Calculated properties

HSEsol predicts that orthorhombic AlIn3O6 [Imm2, #44] (remark: doubtful: it includes the strain energy of another functional's geometry) has an excess enthalpy over a mechanical mixture of P63/mmc Al2O3 and P63/mmc In2O3 of 161.6 meV per atom.